First-principles data

RuSbAs in P2$_1$/c, no. 14, (010) facet, slab thickness = 16.1 Å by r2SCAN meta-GGA => E$_{vac}$ − E$_{VBM}$ 5.01 eV
CoPbO6At (11-20) surface in P312, slab thickness = 7.8 Å by SOGGA => E$_{vac}$ − E$_{VBM}$ 5.78 eV